Formula, System, Functional, Remark, Change in specific resistance relative to the clean grain boundary [fΩ m²], Area-specific resistance [fΩ m²], "⟨R⟩, average electron reflection probability [%]", Landauer conductance per unit cross-sectional area [×10¹⁵ S/m²]
Mo solute at the fcc Rh Σ7 (321)[-111] STGB, "substituted for Rh, areal solute concentration 3.7 atoms/nm²", r²SCAN + Landauer transport, this method missed its lab check on pure metals' clean boundaries; the solute hardly binds there; the solute's site lies off the boundary plane; may not be converged, 0.155, 0.658, 60.4, 0.9168
B impurity in a Σ13 [-111](431) symmetric tilt boundary of BCC W, "interstitial site, solute coverage 3.91 atoms/nm²", LAK + Landauer transport, the same calculation in r2SCAN missed its lab check on pure metals' clean boundaries; the solute changed the boundary's structure; the functionals differ widely on the added resistance; may not be converged, -0.28, 1.62, 53.7, 0.3324